At the ωB97X-D3(BJ) level, the transition state of the gas-phase ligand exchange Rh(Me-amd)(CO)2 + AlCl3 → RhCl(CO)2 + Al(Me-amd)Cl2 (singlet path, step 2 of 2; Me-amd: N,N'-dimethylacetamidinate) shows a Rh-N distance (bond that the reaction breaks) of 2.17 Å, a Rh-N Mayer bond order (bond that the reaction breaks) of 0.26, a Al-Cl distance (bond that the reaction breaks) of 2.89 Å, a Al-Cl Mayer bond order (bond that the reaction breaks) of 0.22, a Rh-Cl distance (bond that the reaction forms) of 2.34 Å and a Rh-Cl Mayer bond order (bond that the reaction forms) of 0.63.